Calculated properties

Ag-for-Hf substitution in amorphous Hf₄₁Si₁₁N₄₈, averaged over the different sites / PBEsol on r²SCAN geometries (remark: not checked against measurements; a learned potential made the glass; some hops differ from the host atom's; sites were chosen for an easy hop of the host's atom) / binding energy to a neighbouring Hf vacancy (positive if they attract): -0.36 eV